DFT results

SrCuGe3 [I4mm, #107] by MACE-MPA-0 (machine-learned potential) => formation energy -0.3 eV per atom